First-principles data

At the r2SCAN level, Ag2B2S3Se (No. 1) (P1 ordered phase, 40% dissimilar pairs) (remark: doubtful: a label or description may not fit the structure that was computed) shows an energy difference ΔE with respect to the C2 arrangement having 46% dissimilar-atom pairs of 3.441 meV atom⁻¹.